r2SCAN+rVV10 run on am-Ta2O5 with a surface OH concentration of 4.7 per nm², surface O atom (bonded to 2 Ta; 1.9 Å below the adsorbate-free surface's top heavy atom) beside the adsorbed product of the step O-H* + TaCl5 → O-TaCl4* + HCl, areal coverage of 0.79 per square nanometer (remark: one small patch, and a learned potential made the glass; the surface is metastable, as it has a lower form; the product may have lower forms) finished: smallest bonded O–Ta distance = 1.88 Å, d_max(O–Ta) = 1.97 Å